Simulation summary

AlN (aluminum nitride) [P4332] was studied in r2SCAN meta-GGA, where its net magnetic moment μ equals 0.00 μ_B/atom.